First-principles data

Q: What does DFT-r2SCAN give for the (101) surface of L10-ordered MnGa (MnGa termination above MnGa)?
A: The surface energy γ is 1.14 J/m².

Task: estimate the DFT-HSE06 result for S<sub>i</sub> in SbPS<sub>4</sub> (P-1) (remark: further charges may be stable).
Answer: (+2/0) thermodynamic transition level above the valence band edge 0.73 eV, (+2/0) thermodynamic transition level below the conduction band edge 2.01 eV, (0/−2) thermodynamic transition level above the valence band edge 1.94 eV and (0/−2) thermodynamic transition level below the conduction band edge 0.81 eV

Task: estimate the DFT-HSE06 result for N on O's site in K3OI (Pm-3m).
Answer: (+1/0) thermodynamic transition level above the valence band edge 0.75 eV and (+1/0) thermodynamic transition level below the conduction band edge 1.63 eV

Q: What does DFT-HSE06 give for Cl<sub>O</sub> in beta-Y<sub>2</sub>Si<sub>2</sub>O<sub>7</sub> (C2/m) (2c position, (x, y, z) = (0, 0, 0.5)) (remark: further charges may be stable)?
A: The (+1/−1) thermodynamic transition level above the valence band edge is 5.87 eV and the (+1/−1) thermodynamic transition level below the conduction band edge is 0.72 eV.

Q: What does r2SCAN with HSE06 band edges give for Mn on Hf's site in alpha-NaFeO2-type SrHfN2 (R-3m) (in the growth that favours it most) (remark: further charges may be stable)?
A: The formation energy at the VBM for charge state 0 is 1.91 eV and the formation energy at the VBM for charge state -1 is 3.08 eV.

Task: estimate the DFT-HSE06 result for Cl<sub>O</sub> in wolframite-type ScTaO<sub>4</sub> (P2/c) (4g (0.24, 0.12, 0.59)) (remark: further charges may be stable).
Answer: (+1/−1) thermodynamic transition level above the valence band edge 4.80 eV and (+1/−1) thermodynamic transition level below the conduction band edge 1.02 eV

Q: What does DFT-r2SCAN give for the (001) surface of Ba<sub>2</sub>LaTaO<sub>6</sub> (P2<sub>1</sub>/c) (O termination above 2 Ba, from the bulk band edges)?
A: The electron affinity (EA) is -0.11 eV.

Task: estimate the DFT-HSE06 result for La on Al's site next to Mg on Al's site in α-Al2O3 (R-3c).
Answer: E<sub>b</sub> (isolated defects minus complex) for La<sub>Al</sub> (q = +2) + Mg<sub>Al</sub> (q = 0) → (La<sub>Al</sub>-Mg<sub>Al</sub>) (q = +2) 0.63 eV, E<sub>b</sub> (isolated defects minus complex) for La<sub>Al</sub> (q = +1) + Mg<sub>Al</sub> (q = -1) → (La<sub>Al</sub>-Mg<sub>Al</sub>) (q = 0) 0.78 eV and E<sub>b</sub> (isolated defects minus complex) for La<sub>Al</sub> (q = 0) + Mg<sub>Al</sub> (q = -1) → (La<sub>Al</sub>-Mg<sub>Al</sub>) (q = -1) 0.07 eV